{"compound": "La3Pt4Si2", "space_group": "C2/m", "method": "r2SCAN meta-GGA", "Bader partial charge averaged over La sites [e]": 1.67, "Bader partial charge averaged over Pt sites [e]": -1.50, "Bader partial charge averaged over Si sites [e]": 0.49}
{"compound": "O9Ta2Zn4", "space_group": "P-1", "method": "r2SCAN meta-GGA", "Bader partial charge averaged over Zn sites [e]": 1.37, "Bader partial charge averaged over Ta sites [e]": 3.03, "Bader partial charge averaged over O sites [e]": -1.28}